Task: estimate the scalar-relativistic LDA result for an isolated pair of neutral Ti and Hg atoms (lowest electronic state found, head-on collision, by centre-of-mass energy) (remark: not checked against measurements).
Answer: distance of closest approach r0 at E = 1 eV 2.076 Å, distance of closest approach r0 at E = 3 eV 1.919 Å, distance of closest approach r0 at E = 10 eV 1.673 Å, distance of closest approach r0 at E = 30 eV 1.409 Å, distance of closest approach r0 at E = 100 eV 1.117 Å and distance of closest approach r0 at E = 300 eV 0.873 Å

Task: estimate the DFT (PBEsol) result for wurtzite BeO with 8.33% Mg on the cation sublattice (stress-free, one quasi-random Be44Mg4O48 cell, single domain) (remark: not checked against measurements).
Answer: e33 0.77 C/m², e31 -0.34 C/m², e15 -0.12 C/m² and clamped-film piezoelectric coefficient e31,f -0.55 C/m²

Q: What does rev-vdW-DF2 give for Ti(cyclo[CCHCHCHCH])Cl3 adsorbed on Si-terminated C54-TiSi2(111) (remark: this method missed its lab check)?
A: The E_form using solid Ti and CH4, HCl and H2 gases as references is 0.66 eV.

Q: What does B2GP-PLYP-D3(BJ)//ωB97X-D3(BJ) give for the process TiH2F(g) + e⁻ → TiHF(g) + H⁺(g) + 2e⁻ (remark: not checked against measurements)?
A: The thermochemical threshold at 0 K is 16.19 eV.

Task: estimate the rev-vdW-DF2 result for the transition state for diffusion of N into the Rh(110) surface (1.6 N atoms/nm², between its most stable site up to 2.15 Å deep and that 2.15 to 4.3 Å deep) (remark: run without spin, though it may be magnetic).
Answer: maximum atomic displacement d_max in the host 0.57 Å and energy cost of distorting the host lattice 1.58 eV

Q: What does DFT (r2SCAN) give for Ag on Ti's site in Ti5Si3 [P63/mcm] (the lowest of the inequivalent sites, rich limits set by the pure elements or spontaneous vacancies, ignoring other compounds) (remark: not checked against measurements)?
A: The heat of solution of bulk silver at the Ti-rich limit is 2.04 eV and the heat of solution of bulk silver at the Si-rich limit is 0.74 eV.

Task: estimate the DFT (r2SCAN) result for Ta_Al in YAG (YAG) (on the 16a site with 6 O neighbours at a mean 1.92 Å).
Answer: Ta–O nearest-neighbour bond length for charge +1 2.00 Å, displacement of Ta from the lattice site in charge state +1 0.00 Å, Ta–O nearest-neighbour bond length for charge -1 2.02 Å and displacement of Ta from the lattice site in charge state -1 0.26 Å

Q: What does rev-vdW-DF2 give for the reaction C2H5* → C2H4* + H* on Al/Ni-terminated NiAl(110) precovered with 4.3 CN per nm² (0.94 nm² cell) (remark: the search may have missed a lower arrangement of the layer)?
A: The r(C···H) of the scissile bond in the transition structure is 1.52 Å, the magnitude of the TS imaginary frequency with the slab atoms held fixed is 878 1/cm, the net Bader charge of the adsorbate at the transition state is -0.30 e and the zero-point vibrational energy correction to the forward reaction barrier is -0.13 eV.

Q: What does rev-vdW-DF2 give for the reaction MoO2Cl2(g) + 5/3 Si3H8(g) → MoSi2(s) + SiCl2(g) + 2 SiO(g) + 20/3 H2(g) (remark: this method missed its lab check, putting depositions too far uphill)?
A: The reaction energy without zero-point or thermal corrections is 0.85 eV, the reaction free energy at 200 °C with each gas at 1 bar is -3.24 eV, the reaction free energy at 300 °C with each gas at 1 bar is -4.01 eV and the reaction free energy at 400 °C with each gas at 1 bar is -4.78 eV.

Q: What does B3LYP-D4/C-PCM give for the third transition state in the aqueous cleavage of the Si-Si bond of SiH2(OH)-SiH2BH3⁻ (a cluster model of boron-doped silicon) by OH⁻ (3 further explicit waters, etchant at 1 mol/L, associative path; at this point: H transfer) (remark: continuum solvation is poor at so high a charge)?
A: The length of the Si–Si bond to the leaving group is 3.821 Å and the modulus of the imaginary frequency ωi is 1054 1/cm.

Q: What does HSE06 on r2SCAN geometries give for a Ga atom (bonded to 4 O; 3.84 Å from the defect) at an O vacancy holding one H (charge +1; as H on metal; the missing O was bonded to 1 Ga and 2 Zn; nearest metals Zn at 1.8 Å, Zn at 2.6 Å, Ga at 3.5 Å, Zn at 3.6 Å and Zn at 3.6 Å) in amorphous InGaZnO4 (remark: such values missed their lab check; a learned potential made the glass; includes a lasting rearrangement of the glass)?
A: The ⁷¹Ga QCC (C_Q) is -16.3 MHz.

Task: estimate the B2GP-PLYP-D3(BJ)//ωB97X-D3(BJ) result for the gas-phase dissociative electron attachment e⁻ + tBuCl → CH3CCl(CH2)CH3 + H⁻ (parent molecule: tert-butyl chloride) (remark: not checked against measurements).
Answer: thermochemical threshold at 0 K 3.71 eV

Task: estimate the B2GP-PLYP-D3(BJ)//ωB97X-D3(BJ) result for the gas-phase dissociative electron attachment e⁻ + CF2 → CF + F⁻ (remark: not checked against measurements).
Answer: thermochemical threshold at 0 K 1.84 eV

Task: estimate the r2SCAN+rVV10 result for SiH2(NEt2)2 adsorbed on Ru(0001), with a full layer of H in fcc hollows (coverage 0.63 per nm², intact) (remark: at best metastable, as a reacted form is lower in r2SCAN+rVV10).
Answer: deformation energy of the substrate 1.76 eV, E_def(adsorbate) 1.55 eV, ΔE_int of the deformed adsorbate and slab -4.31 eV and dispersion component of the adsorption energy from the nonlocal correlation functional -1.00 eV

Q: What does optB88-vdW//rev-vdW-DF2 give for CH3N(CH)CH3 on the (110) surface of tungsten (remark: the same calculation in rev-vdW-DF2 missed its lab check)?
A: The formation energy relative to CH4(g), NH3(g) and H2(g) is 1.57 eV.

Q: What does transition-state theory on ωB97M-V//r2SCAN+rVV10 give for the etch step (*O)3SiF + H2O(g) → (*O)2SiF(OH) + *OH (H2O breaking the Si-O back bond) on α-cristobalite SiO2(101) with 4.9 single silanols per nm² (1.63 nm² cell) (remark: r2SCAN+rVV10 missed its lab check on barriers; a higher saddle may lie on the way)?
A: The log10 r (r in s⁻¹ per free site) from the gas phase at 1 Torr, 25 °C is -16.7, the log10 r (r in s⁻¹ per free site) from the gas phase at 1 Torr, 250 °C is -8.7, the log10 r (r in s⁻¹ per free site) from the gas phase at 1 Torr, 600 °C is -4.2, the log10 of the unimolecular rate constant in s⁻¹ at 25 °C, adsorbed state to transition state is -15.8, the log10 of the unimolecular rate constant in s⁻¹ at 250 °C, adsorbed state to transition state is -3.8 and the log10 of the unimolecular rate constant in s⁻¹ at 600 °C, adsorbed state to transition state is 2.6.